Crystal, System, Functional, Remark, d_avg of the bonds involved in the stretching mode [Å]
(101) surface of α-cristobalite SiO2 with 4.9 Q³ silanols/nm², "band of the Si-O stretch of OH bonded to Si (mixed with the bend of OH bonded to Si; motion of the slab's own bonds; 2 modes per cell) at the reacting site before the step Mo(CO)6 → Mo(CO)5* + CO, cell covering 1.6 square nanometres", GGA-PBEsol, -, 1.642
H-terminated Si(100)-(2×1) (one H per dimer atom), "band of the symmetric C-H stretch of CH3 bonded to C (one mode per cell) at the reacting site after the step Si-H* + Si(nPr)(OMe)3 → Si-Si(nPr)(OMe)2* + MeOH, cell covering 1.2 square nanometres", GGA-PBEsol, the product may have lower forms, 1.104